Calculated properties

Formula & Symmetry & Functional & Result \\
\hline
orthorhombic YPd$_6$Au$_6$ & Immm, no. 71 & DFT-r2SCAN & mean Y Bader volume 15.1 Å3; mean Pd Bader volume 15.4 Å3; mean Au Bader volume 20.2 Å3 \\
triclinic Cm$_2$B$_4$O$_9$ & P$\bar{1}$, no. 2 & DFT-r2SCAN & mean Bader volume per curium atom 16.3 Å3; mean B Bader volume 1.2 Å3; mean O Bader volume 12.2 Å3 \\
Nb6Mn5Fe & Immm & DFT-r2SCAN & mean Nb Bader volume 14.3 Å3; mean Mn Bader volume 14.2 Å3; mean Fe Bader volume 14.1 Å3 \\
monoclinic NbMoSe$_5$ & P2$_1$/m, no. 11 & r2SCAN+rVV10 & mean Nb Bader volume 12.8 Å3; mean Mo Bader volume 13.8 Å3; mean Se Bader volume 25.3 Å3 \\